With DFT (r2SCAN), we obtain for monoclinic ZrTa2W8 (C2/m, No. 12) a mean distance between the zirconium site and the 8 closest atoms of 2.838 Å.